First-principles data

## Nb3W5 [No. 229]
PBE results
remark: doubtful: it includes the strain energy of another functional's geometry
enthalpy of mixing ΔH_mix with respect to pure Im-3m niobium and Im-3m tungsten: -56.30 meV atom⁻¹

## NbW [No. 221]
PET-OMat-S (machine-learned potential) results
enthalpy of mixing ΔH_mix with respect to pure Im-3m niobium and Im-3m tungsten: -13.13 meV atom⁻¹